* Te diffusion along the Σ5 (210)[001] symmetric tilt grain boundary in fcc Ag: RPBE (remark: the same calculation in r2SCAN missed its lab check; may depend on the cell's width) migration energy of the substitutional tellurium–silver vacancy complex along [001] 0.41 eV